{"formula": "product complex of the gas-phase protolysis Ru(Me-amd)2(CO)2 + HCOOH → Ru(Me-amd)(HCOO)(CO)2 + HMe-amd", "case": "singlet; HMe-amd: N,N'-dimethylacetamidine, Me-amd: N,N'-dimethylacetamidinate", "xc": "ωB97X-D3(BJ)", "d(Ru–N) for the bond broken by the reaction [Å]": 2.13, "Ru–N Mayer BO (bond cleaved in the reaction)": 0.40, "d(H–O) for the bond broken by the reaction [Å]": 1.84, "H–O Mayer BO (bond cleaved in the reaction)": 0.15, "Ru-O internuclear distance for the bond formed in going from reactants to products [Å]": 2.12, "Mayer bond order for the ruthenium–oxygen bond established in the course of the reaction": 0.47}